{"formula": "ordered Ge0.375Si0.625", "sg": "P3m1", "case": "Sb dopant on a Si site (site 3 of 5), 1/20 substitution", "xc": "PBE", "remark": "doubtful: it includes the strain energy of another functional's geometry", "substitution energy E_sub [eV]": 0.91}
{"formula": "InGa2N3", "sg": "P3m1", "case": "Mg dopant on an In site, 1/4 substitution", "xc": "RPBE+D3", "remark": "doubtful: it includes the strain energy of another functional's geometry", "substitution energy E_sub [eV]": -0.86}
{"formula": "FeB-type TiSi", "sg": "Pnma", "case": "Sb substituting for Si, 1 in 16", "xc": "PET-OMAD-S (machine-learned potential)", "substitution energy E_sub [eV]": 1.88}
{"formula": "Ga4Mn", "sg": "R-3m", "case": "Ge dopant on a Ga site, 1/24 substitution", "xc": "PBEsol", "substitution energy E_sub [eV]": 0.41}
{"formula": "ordered Ge0.125Si0.875", "sg": "Pm", "case": "As dopant on a Si site (site 1 of 7), 1/28 substitution", "xc": "r2SCAN", "substitution energy E_sub [eV]": 0.53}
{"formula": "BN", "sg": "P-6m2", "case": "C dopant on a N site (site 1 of 2), 1/24 substitution", "xc": "r2SCAN+rVV10", "substitution energy E_sub [eV]": 4.39}
{"formula": "ordered Sc0.75Ga0.25N", "sg": "R-3m", "case": "Hg dopant on a Ga site, 1/4 substitution", "xc": "MACE-MPA-0 (machine-learned potential)", "substitution energy E_sub [eV]": 3.82}
{"formula": "GaTi2", "sg": "P63/mmc", "case": "Zn dopant on a Ga site, 1/12 substitution", "xc": "LDA", "remark": "doubtful: it includes the strain energy of another functional's geometry", "substitution energy E_sub [eV]": 1.01}
{"formula": "half-Heusler CoZrSb", "case": "Sn dopant on a Sb site, 1/8 substitution", "xc": "MACE-MPA-0 (machine-learned potential)", "substitution energy E_sub [eV]": 0.69}
{"formula": "TlGaTe2", "sg": "I4/mcm", "case": "Cd substituting for Ga, 1 in 8", "xc": "r2SCAN", "substitution energy E_sub [eV]": 0.71}
{"formula": "Cu2SrAs2", "sg": "I4/mmm", "case": "Au dopant on a Cu site, 1/10 substitution", "xc": "r2SCAN", "substitution energy E_sub [eV]": 0.29}
{"formula": "C15 Co2Ta", "sg": "Fd-3m", "case": "Fe dopant on a Co site, 1/16 substitution", "xc": "SevenNet-l3i5 (machine-learned potential)", "substitution energy E_sub [eV]": 0.02}
{"formula": "MgKAs", "sg": "P63mc", "case": "Ga dopant on a Mg site, 1/8 substitution", "xc": "PBEsol", "substitution energy E_sub [eV]": 0.80}
{"formula": "ordered Mg2Si0.25Ge0.75", "sg": "Pm-3m", "case": "Ca dopant on a Mg site, 1/16 substitution", "xc": "vdW-DF-cx", "remark": "doubtful: it includes the strain energy of another functional's geometry", "substitution energy E_sub [eV]": -0.46}
{"formula": "Ti3Se4", "sg": "P63/m", "case": "P dopant on a Se site (4-fold site), 1/16 substitution", "xc": "BLYP", "remark": "doubtful: it includes the strain energy of another functional's geometry", "substitution energy E_sub [eV]": 0.73}
{"formula": "ordered Hf0.5Zr0.5GeS", "sg": "P4mm", "case": "P dopant on a S site (next to 4 Hf and 1 Zr), 1/8 substitution", "xc": "PET-OMat-S (machine-learned potential)", "substitution energy E_sub [eV]": 0.79}
{"formula": "Pd6ZnPb", "sg": "P4/mmm", "case": "Ag substituting for Pb, 1 in 4", "xc": "r2SCAN", "substitution energy E_sub [eV]": 1.05}
{"formula": "ordered Ge0.875Si0.125", "sg": "R3m", "case": "P dopant on a Ge site (site 3 of 7), 1/28 substitution", "xc": "PBEsol", "remark": "doubtful", "substitution energy E_sub [eV]": 0.34}
{"formula": "B20 CoSi", "sg": "P213", "case": "Fe substituting for Co, 1 in 16", "xc": "SevenNet-l3i5 (machine-learned potential)", "substitution energy E_sub [eV]": 0.28}
{"formula": "InB2PAs2", "sg": "P3m1", "case": "C dopant on a B site (next to 4 As), 1/8 substitution", "xc": "PET-OMAD-S (machine-learned potential)", "substitution energy E_sub [eV]": 2.65}
{"formula": "Ge5Si3", "sg": "R3m", "case": "B substituting for Si (site 1 of 3), 1 in 12", "xc": "PBEsol", "remark": "doubtful", "substitution energy E_sub [eV]": 0.94}
{"formula": "In3Ga3Se2Te4", "sg": "Cm", "case": "As substituting for Te (site 2 of 4), 1 in 12", "xc": "LDA", "remark": "doubtful: it includes the strain energy of another functional's geometry", "substitution energy E_sub [eV]": 1.03}
{"formula": "ordered In0.5Ga0.5Se0.5Te0.5", "sg": "P3m1", "case": "As dopant on a Te site (next to 3 Ga), 1/8 substitution", "xc": "PBE+D3(BJ)", "remark": "doubtful", "substitution energy E_sub [eV]": 0.82}
{"formula": "GaAlSbBi", "sg": "P3m1", "case": "Pb substituting for Ga, under +0.75% of biaxial strain in the (0001) plane (on the ordered crystal's own axes), 1 in 9", "xc": "PET-OMat-S (machine-learned potential)", "substitution energy E_sub [eV]": 0.66}
{"formula": "rock-salt PbTe", "sg": "Fm-3m", "case": "Br dopant on a Te site, 1/16 substitution", "xc": "WC", "remark": "doubtful: it includes the strain energy of another functional's geometry", "substitution energy E_sub [eV]": -0.48}
{"formula": "corundum-type In2O3", "case": "Ga dopant on an In site, 1/12 substitution", "xc": "PBEsol", "substitution energy E_sub [eV]": -0.44}
{"formula": "InGaNSb", "sg": "R3m", "case": "Cd substituting for Ga, 1 in 7", "xc": "MACE-MPA-0 (machine-learned potential)", "substitution energy E_sub [eV]": 0.98}
{"formula": "TaZrHfSe6", "case": "Sb dopant on a Se site (next to 2 Ta and 1 Zr) in a sheet, 1/18 substitution", "xc": "MACE-MPA-0 (machine-learned potential)", "substitution energy E_sub [eV]": 1.75}
{"formula": "Nb2W2SSe7", "sg": "Pm", "case": "Br substituting for Se (site 7 of 7), 1 in 14", "xc": "r2SCAN", "remark": "doubtful: it includes the strain energy of another functional's geometry", "substitution energy E_sub [eV]": -0.71}
{"formula": "TaTi2LaO8", "sg": "I-4m2", "case": "Sb dopant on a Ti site (site 1 of 2), 1/6 substitution", "xc": "PBE", "remark": "doubtful", "substitution energy E_sub [eV]": 6.90}
{"formula": "cubic BiLi3", "case": "Pb dopant on a Li site (next to 4 Bi and 4 Li), 1/24 substitution", "xc": "LDA", "remark": "doubtful: it includes the strain energy of another functional's geometry", "substitution energy E_sub [eV]": 2.34}
{"formula": "A15 Nb3Ge", "case": "Bi dopant on a Ge site, 1/8 substitution", "xc": "rev-vdW-DF2", "remark": "doubtful: it includes the strain energy of another functional's geometry", "substitution energy E_sub [eV]": 1.62}